We ran r²SCAN on 30° Shockley partial dislocation with an Li interstitial in cubic carbon in Fd-3m (Burgers vector 1/6⟨112⟩, line along ⟨110⟩, glide plane (111), core structure: glide set, with its core atoms paired along the line, one defect per 10.1 Å of line) (remark: this method missed its lab check in Si) and found that its E<sub>b</sub> to the dislocation (q = +1, E<sub>b</sub> > 0 attractive) is 2.80 eV.

When the band of the symmetric Ir-O stretch of O bonded to three Ir (one mode per cell) at the reacting site after the step OH* → O* + H* (earlier: OH is adsorbed alone) on clean (111) surface of iridium (cell area 1.0 nm²) is calculated with PBEsol (remark: the product may have lower forms), the mean internuclear distance r of the bonds taking part in the stretch is 2.041 Å.

We ran r²SCAN on an O atom (bonded to 3 In and 1 Ga; to 2 In and 1 Ga without the defect; 3.22 Å from the defect) at an O vacancy (charge +2; the missing O was bonded to 1 In and 2 Ga; nearest metals In at 2.3 Å, Ga at 2.5 Å, Ga at 2.9 Å, Ga at 3.1 Å and Ga at 3.3 Å) in amorphous In-Ga-O with In:Ga = 1:5 (remark: not checked against measurements; a learned potential made the glass; includes a lasting rearrangement of the glass; without the cell's charged background, about 0.2 eV higher per unit of positive charge; with the core hole its sign may differ) and found that its initial-state O 1s binding energy relative to the average for oxygen in the defect-free film is -0.07 eV and its O 1s binding energy shift in the initial-state approximation, relative to the same atom without the defect is 0.20 eV.

We ran r2SCAN+rVV10 with PBEsol's Born charges and ε∞ on anatase TiO2 with 1 In for Ti and 1 F for O in 16 formula units (lowest arrangement found, stress-free, space group Pmm2, the ideal anatase cell's axes a ≤ b, single domain at 0 K and fixed strain) (remark: this method missed its lab check; the cell is polar, so this may be a frozen ferroelectric's response) and found that its b-axis relative permittivity between −1 and +1 MV/cm is 72.4, its change in polarization along b on applying 1 MV/cm is 6.33 μC/cm² and its energy storage density at 1 MV/cm along b is 2.86 J/cm³.

We ran r2SCAN+rVV10 on the band of the rock of CH2 bonded to C and N (mixed with the rock of CH3 bonded to C; the lower in wavenumber of 2 such; 4 modes per cell) at the reacting site after the step Hf(NEtMe)4 → Hf(NEtMe)3* + NEtMe* on bare Ge(100), with buckled dimers (p(2×2)) (1.3 nm² cell) (remark: not checked against measurements; the product may have lower forms) and found that its IR intensity per cell with the field normal to the surface is 0.8 km/mol.

We ran r²SCAN on chlorine at an interstitial site in tetragonal moly disilicide in I4/mmm (most favorable position, Cl surrounded by 2 Mo and 6 Si atoms) and found that its Bader charge on Cl is -1.14 e and its Cl Bader volume is 13.7 Å^3.

When rhodium incorporated on the gallium sublattice in beta-gallium sesquioxide (charge +2, spin 1, on the Ga site with 6 O at a mean 2.00 Å, about Cs symmetry, nucleus: Ga with 4 O at 1.81 to 1.91 Å, 3.41 Å from the atom with the most spin, mean of 2 alike) is calculated with r2SCAN on HSE06 geometries (remark: the isotropic part lacks core polarization; in a test radical the isotropic part was over 25% off the all-electron value), the ⁶⁹Ga isotropic hyperfine coupling is -15.5 MHz and the dipolar hyperfine coupling T(⁶⁹Ga) (A∥ = A<sub>iso</sub> + 2T) is 0.81 MHz.

When the complex formed by a substitutional gold dopant and a substitutional selenium dopant in diamond cubic elemental silicon in Fd-3m (total spin moment of 1 μB in the 0 charge state and 0 μB in the -1 charge state) is calculated with HSE06 (remark: such values missed their lab check), the lattice relaxation energy in charge state 0, starting from the relaxed structure of charge state -1 is 0.15 eV, the Huang–Rhys factor S for relaxation in charge state 0 from the geometry of charge state -1 is 9.5, the effective phonon frequency ħΩ for charge state 0 in the 0/-1 configuration coordinate diagram is 16 meV, the lattice relaxation energy in charge state -1, starting from the relaxed structure of charge state 0 is 0.13 eV, the Huang–Rhys factor S for relaxation in charge state -1 from the geometry of charge state 0 is 8.8 and the effective phonon frequency ħΩ for charge state -1 in the 0/-1 configuration coordinate diagram is 15 meV.

We ran r²SCAN on an O atom (bonded to 1 Ga and 3 Zn; 2.75 Å from the defect) at an O vacancy holding one H (charge +1; as H on metal; the missing O was bonded to 2 Ga and 1 Zn; nearest metals Ga at 1.7 Å, Zn at 2.0 Å, Ga at 2.9 Å, Zn at 3.1 Å and Ga at 3.4 Å) in amorphous Ga-Zn-O with Ga:Zn = 1:5 (remark: such values missed their lab check; a learned potential made the glass; the sign means little, as η is near 1) and found that its ¹⁷O quadrupolar coupling constant C_Q is 2.13 MHz and its EFG tensor asymmetry is 0.99.

When Al on Ge's site next to Al on Ge's site in rutile GeO2 in P42/mnm (in its lowest form at each charge) is calculated with HSE06 (remark: the pair may not be bound; not checked against measurements), the transition level ε(-1/-2) measured from the VBM is 0.86 eV, the d(E<sub>T</sub> − E<sub>V</sub>)/dp, -1/-2 level is 4 meV/GPa and the pressure coefficient of the depth of the (-1/-2) charge transition level below the conduction band edge is 48 meV/GPa.

When an O atom (bonded to 2 Si at 1.60 to 1.71 Å with an angle of 140°; 3.0 Å from the defect's centre; 1.8 Å into the amorphous SiO2 from the interface) at interstitial O (charge -1; spin moment 1 μB; 4.1 Å into the amorphous SiO2 from the interface) in a stack of SiO2 on Si(001) under 1.5% biaxial compression is calculated with PBEsol ΔSCF on HSE06 geometries (remark: atoms' shifts narrowly missed their lab check; one small model of the interface; the mean of any spin-split line; includes a wider rearrangement of the stack; atoms move off their sites; a lower structure may be missing; not converged with the cell's size), the O 1s binding energy shift with respect to the same atom without the defect is -1.65 eV.

When near-surface N out-diffusion in Rh(100) (weakest-bound of 6 N adatoms per supercell (10.4 atoms/nm²), from its preferred site 2.15 to 4.3 Å below the surface to its preferred subsurface site in the top 2.15 Å, others still adsorbed) is calculated with BEEF-vdW + harmonic transition-state theory on rescaled rev-vdW-DF2 geometries and vibrations (remark: not checked against measurements; a whole plane shifted sideways, so it may depend on the slab's size), the log₁₀ rate constant (s⁻¹) at 200 °C is 5.6, the log₁₀ rate constant (s⁻¹) at 300 °C is 6.9 and the log₁₀ rate constant (s⁻¹) at 400 °C is 7.8.

We ran RPBE on r2SCAN geometries on a primary knock-on silicon atom in hexagonal carborundum in P6<sub>3</sub>mc (4H, one of the inequivalent sites, 4 bonds to C, 192-atom cell, T = 0 K, recoil ~3° off [0001], 3° off the vector to a bonded neighbor, impact parameter b = 0.1 Å for C lying 1.9 Å ahead, E<sub>PKA</sub> = 61.6 eV, single run) (remark: not checked against measurements) and found that its total formation energy of the relaxed residual defects is 5.45 eV.

When the reaction O-H* + SiH3Me → O-SiH2Me* + H2 (first ligand exchange) on α-Al<sub>2</sub>O<sub>3</sub>(0001) hydroxylated to 15.3 bridging OH/nm² (1.37 nm² supercell) is calculated with HSE06-D3(BJ)//r2SCAN+rVV10 (remark: r2SCAN+rVV10 missed its lab check on barriers; a higher saddle may lie on the way), the energy barrier relative to the adsorbed reactants is 1.29 eV, the energy of the activated complex with the isolated reactants taken as zero is 0.84 eV, the E<sub>a</sub>,rev (from adsorbed products) is 1.77 eV and the effective barrier with desorption included (largest climb from any state to a later one along the reaction path) is 1.29 eV.

We ran r²SCAN on Ti5Si3 in P63/mcm (Mn5Si3-type structure, in tension along [0001], other stresses relaxed) (remark: not checked against measurements; run without spin, though a magnetic state lies lower at the highest stress; in r2SCAN an instability sets in before the peak) and found that its engineering strain at the peak of the tensile stress–strain curve is 22.5 %.

We ran HSE06-D3//r2SCAN+rVV10 on RuCp2 adsorbed on InP(100)-(2×2), ending in P dimers with one H each (adsorbed as the whole molecule, 0.72 per square nanometre) (remark: not checked against measurements) and found that its electronic adsorption energy ΔE<sub>ads</sub>, exothermic negative is -0.84 eV.

When the reaction SiBrCH3* → CH3* + SiBr* on Mo(110) is calculated with RPBE//rev-vdW-DF2 (remark: not checked against measurements), the ΔE<sub>rxn</sub> (species adsorbed separately) is -0.74 eV.

When the gas-phase ligand-exchange reaction WBr₅ + Al(CH₃)₂Cl → WBr₄Cl + Al(CH₃)₂Br is calculated with ωB97M-V//ωB97X-D3(BJ) (remark: not checked against measurements; strong spin-orbit coupling is left out), the enthalpy change from reactants to products at 298 K is 0.0 kJ mol⁻¹, the Δ<sub>r</sub>G(100 °C, 1 bar) is -0.6 kJ mol⁻¹, the Δ<sub>r</sub>G(200 °C, 1 bar) is -0.9 kJ mol⁻¹, the Δ<sub>r</sub>G(300 °C, 1 bar) is -1.2 kJ mol⁻¹ and the Δ<sub>r</sub>G(400 °C, 1 bar) is -1.6 kJ mol⁻¹.

When V migration by the vacancy mechanism in Ta2C in P-3m1 (on Ta's site, paired with a vacancy of Ta) is calculated with optB86b-vdW on r2SCAN geometries (remark: not checked against measurements; activation energies built on it missed their lab check), the E<sub>m</sub> in the (001) plane is 3.10 eV, the E<sub>m</sub> (3D), upper bound is 4.65 eV and the highest saddle-point energy for solute jumps, relative to the most stable solute–vacancy pair is 3.04 eV.

We ran r²SCAN on As on O's site in bixbyite In2O3 in Ia-3 (net spin 1 μB at charge +2 and 0 μB at charge +1) (remark: it has rearranged away from the named sites; one charge is never the lowest (negative U); this method missed its lab check) and found that its transition level ε(+2/+1) measured from the VBM is 0.87 eV and its transition level ε(+2/+1) measured down from the CBM is 0.79 eV.

When the complex formed by a silicon-on-hafnium antisite defect and a hafnium vacancy defect in tetragonal hafnium(IV) silicate in I4<sub>1</sub>/amd (charge -1, spin 1/2, about C1 symmetry, nucleus: Hf with 8 O at 1.98 to 2.36 Å, 2.36 Å from the atom with the most spin) is calculated with r2SCAN on HSE06 geometries (remark: the isotropic part lacks core polarization), the ¹⁷⁷Hf Fermi contact hyperfine interaction is -11.7 MHz and the axial part (A∥ − A<sub>iso</sub>)/2 of the ¹⁷⁷Hf hyperfine tensor is -0.50 MHz.

When β-Si<sub>3</sub>N<sub>4</sub>(0001) (6.0 OH/nm², 6.0 NH/nm²) after uptake of 5.3 HCl/nm² (1.50 nm² surface cell) is calculated with r2SCAN+rVV10 (remark: a rebuilt layer, which a real surface needn't reach; from a provisional projection; the starting surface has a lower form), the pre-modification mean ICOHP of the back bonds to N that survive, at surface Si that becomes bonded to 1 added Cl is -8.11 eV and the post-modification mean ICOHP of surviving back bonds to N at surface Si bonded to 1 added Cl is -8.16 eV.

When the reaction SiH<sub>3</sub>CH<sub>3</sub>* → SiH<sub>2</sub>CH<sub>3</sub>* + H* on Ni/Si-terminated NiSi(111) precovered with 1.9 (Cp) per nm² (surface cell area 1.54 nm²) is calculated with optB88-vdW//rev-vdW-DF2 (remark: the same calculation in rev-vdW-DF2 missed its lab check on clean surfaces' barriers), the transition-state energy relative to the separately adsorbed products is 1.59 eV.

We ran r²SCAN on an In atom (bonded to 5 O; to 6 O without the defect; 2.55 Å from the defect) at an O vacancy holding one H (charge +1; as H on metal; the missing O was bonded to 3 In and 1 Zn; nearest metals In at 2.0 Å, Zn at 2.3 Å, In at 2.4 Å, In at 2.5 Å and Zn at 2.8 Å) in In-Ga-Zn oxide (amorphous, 2:1:3 metal atomic ratio) (remark: not checked against measurements; a learned potential made the glass; without the cell's charged background, about 0.2 eV higher per unit of positive charge; with the core hole its sign may differ) and found that its initial-state In 1s binding energy relative to the average for indium in the defect-free film is 0.70 eV and its In 1s binding energy shift in the initial-state approximation, relative to the same atom without the defect is 0.42 eV.